wurtzite zinc oxide, Li–Mg defect pair (LiZn–MgZn), charge 0, spin 1/2, about Cs symmetry, nucleus: Zn with 4 O at 1.93 to 2.02 Å, 2.02 Å from the atom with the most spin | r²SCAN on HSE06 geometries | quadrupole coupling eQVzz/h of ⁶⁷Zn 8.90 MHz | net spin on the atom (in its Voronoi cell) 0.014 electrons